According to r2SCAN+U, Pb2MnSiO6 (C2/c) has an E_form of -1.97 eV per atom.
According to r2SCAN+rVV10, TiFeAs (P4/nmm) (without spin polarization) has an E_form of -0.56 eV per atom.
At the r2SCAN level, ThHfPt2 (Pmn21) (without spin polarization) shows an E_form of -1.23 eV per atom.
According to r2SCAN, Tl4Mn3Cl12 (Im-3m) has an E_form of -1.36 eV per atom.